Calculated properties

## Cs₆TaNbSe₈ (P-43m)
hybrid DFT (HSE06) results
calculated band gap: 2.94 eV